Simulation summary

With rev-vdW-DF2, we obtain for substitutional Ta on the Si site 4.6 Å below the Si/Ti-terminated C54-TiSi2(131) surface (indices refer to a cell with a < b < c) (remark: this method missed its lab check on pure metals) an E_sub (Ta replacing Si, solid Ta and Si as references) of 1.53 eV.